Formula  Symmetry  Theory  Result
Sc12Mg3Hf  P4/mmm  r2SCAN meta-GGA  theoretical band gap including spin-orbit coupling 0.00 eV
Li2PdRhF8  Cmmm  r2SCAN meta-GGA  formation energy from the elements -2.17 eV/atom
Fr2RbGdF6  Fm-3m  r2SCAN meta-GGA  formation energy from the elements -3.49 eV/atom
Ba3Eu2Si2N6  C2/c  HSE06 hybrid DFT  theoretical energy gap 1.12 eV
CsPuVSe4  P2_1/m  r²SCAN+rVV10  VBM offset between the two spin channels 1.16 eV; energy separation between the spin-up and spin-down conduction band minima 0.93 eV
Cs2Ag2Br5  P4/mmm  r²SCAN+rVV10  interband part of Im ε(ω) at a photon energy of 3 eV 0.26; interband part of Im ε(ω) at a photon energy of 5 eV 1.6
HfVCr  Imma  r2SCAN meta-GGA  Drude plasma energy ħΩ_p 3.02 eV; root mean square (RMS) electron velocity on the Fermi surface 1.94 ×10⁵ m/s; ρ·λ 11.5 ×10⁻¹⁶ Ω m²; lowest free-carrier plasma energy 2.96 eV; maximum plasma frequency 3.07 eV; figure of merit ρλ along the optimal transport axis 11.4 ×10⁻¹⁶ Ω m²
Ba3YPt2O9  P-3m1  HSE06 hybrid DFT  theoretical bandgap Eg for a single spin orientation 2.68 eV